Calculated properties

| crystal | space group | case | method | remark | result |
|---|---|---|---|---|---|
| MoHfSnSe$_6$ | P3m1 | - | r2SCAN+rVV10 | - | density of states within about 0.2 eV of the Fermi level 0.204 states/eV per atom |
| TaAs | I41md | +1% uniaxial strain along [100] | PBEsol | - | volume 17.1 Å³ per atom |
| K$_2$CAs$_2$ | C2/m | - | LAK | - | volume 31.5 Å³ per atom |
| NaC9H7O7 | P-1 | - | PBEsol | doubtful | mean electron mass 6.84 electron masses |
| AuNi$_6$Pt | P4/mmm | ε$_{biax}$ = -2.25% in the (001) plane | PBEsol | doubtful | energy relative to the unstrained cell 11.13 meV/atom |
| Co$_9$B$_2$Ge$_4$ | I$\bar{4}$2m | - | SevenNet-0 (machine-learned potential) | - | lowest optical phonon at the zone centre (negative if imaginary) 80.83 cm⁻¹ |
| NbLi$_3$S$_2$Se$_2$ | Cmm2 | ε$_{biax}$ = -0.8% in the (100) plane | HSE06 | - | theoretical smallest direct gap 3.758 eV |
| PtCo5Al6 | Cmmm | at 4 GPa | r2SCAN | - | lattice constant a 4.032 Å; lattice constant b 12.10 Å; lattice constant c 5.739 Å; density 7.731 g/cm³; mean distance to the nearest neighbour 2.430 Å; shortest distance from Co to its first shell of neighbours 2.412 Å |
| Co$_4$SrBaO$_8$ | P$\bar{3}$1m | - | r2SCAN | not the ground state | largest spin moment on one atom 2.960 μB |
| Cs3PoF | Pm-3m | - | LDA | - | energy of formation -1.95 eV per atom |
| InSc$_2$P | R$\bar{3}$m | - | r2SCAN | - | density of states within about 0.2 eV of the Fermi level 0.476 states/eV per atom; mean Fermi velocity 5.012 10⁵ m/s |
| Ga$_2$Hg$_2$Sr | P4/nmm | ε$_{biax}$ = -1% in the (110) plane | r2SCAN | - | lattice constant a 4.560 Å; lattice constant c 11.32 Å; density 8.864 g/cm³; mean distance to the nearest neighbour 2.830 Å; shortest distance from Ga to its first shell of neighbours 2.612 Å; longest distance from Ga to its first shell of neighbours 2.752 Å |
| Ru3PtNi2 | Pmma | - | TM | doubtful: it includes the strain energy of another functional's geometry | energy of formation 0.16 eV per atom |
| BaCa3Zn2N2As2 | Pm | - | r2SCAN | - | mean electron mass 0.92 electron masses |
| Ag$_4$Au | Immm | - | SevenNet-l3i5 (machine-learned potential) | - | volume 18.1 Å³ per atom |
| USn | R-3m | +2.4% uniaxial strain along [0001], other dimensions held | LDA | - | density of states within about 0.2 eV of the Fermi level 2.437 states/eV per atom; spin polarisation near the Fermi level 39.91 %; largest spin moment on one atom 1.643 μB; energy relative to the unstrained cell 8.088 meV/atom; uniaxial stress, positive in tension 4.714 GPa |